First-principles data

- gaseous C6H5I, name: iodobenzene: ωB97X-D3(BJ) Hirshfeld charge on the I atom 0.03 e, Hirshfeld charge on the C atom that bears no H -0.06 e, Hirshfeld charge on each CH group 0.00 e
- gaseous ICl2⁺, singlet, cation of: iodine dichloride: ωB97X-D3(BJ) Hirshfeld charge on the I atom 0.75 e, Hirshfeld charge on each Cl atom 0.12 e